crystal & space group & theory & QE at 193 nm [%] \\
\hline
orthorhombic YLaO3 & Pnma & a photodiode's simulation (drift-diffusion, with HSE06's gap and AMSET on r2SCAN's bands) & 87 \\
double perovskite UMgSr2O6 & - & a photodiode's simulation (drift-diffusion, with HSE06's gap and AMSET on r2SCAN's bands) & 100 \\
YRhO3 & Pnma & a photodiode's simulation (drift-diffusion, with HSE06's gap and AMSET on r2SCAN's bands) & 100 \\